Within detailed balance with unit sticking on optB88-vdW//rev-vdW-DF2, cyclo[CH2CH2CH2CHCH](ads) on Ru(10-11) (remark: the same calculation in rev-vdW-DF2 missed its lab check on binding energies) is found to have a log10 of the thermal desorption rate constant k_des in s⁻¹ at 200 °C of -0.2, a log10 of the thermal desorption rate constant k_des in s⁻¹ at 300 °C of 2.9 and a log10 of the thermal desorption rate constant k_des in s⁻¹ at 400 °C of 5.1.
SiCl4 adsorbed on W(110) was studied in detailed balance with unit sticking on r2SCAN+rVV10//rev-vdW-DF2 (remark: the same calculation in rev-vdW-DF2 missed its lab check on binding energies), where its log10 of the thermal desorption rate constant k_des in s⁻¹ at 200 °C equals 8.5, its log10 of the thermal desorption rate constant k_des in s⁻¹ at 300 °C equals 9.7 and its log10 of the thermal desorption rate constant k_des in s⁻¹ at 400 °C equals 10.5.
C2H4 on the mixed silicon/titanium-terminated Ti5Si3 (0001) surface was studied in detailed balance with unit sticking on rev-vdW-DF2 (remark: this method missed its lab check on binding energies; the program warned about an electronic state), where its log10 of the thermal desorption rate constant k_des in s⁻¹ at 200 °C equals -3.6, its log10 of the thermal desorption rate constant k_des in s⁻¹ at 300 °C equals 0.0 and its log10 of the thermal desorption rate constant k_des in s⁻¹ at 400 °C equals 2.5.
Within detailed balance with unit sticking on optB88-vdW//rev-vdW-DF2, CH3N(CH3)CH2C(CH3)O(ads) on Cu(111) (remark: the same calculation in rev-vdW-DF2 missed its lab check on binding energies) is found to have a log10 of the thermal desorption rate constant k_des in s⁻¹ at 200 °C of 8.0, a log10 of the thermal desorption rate constant k_des in s⁻¹ at 300 °C of 9.7 and a log10 of the thermal desorption rate constant k_des in s⁻¹ at 400 °C of 10.9.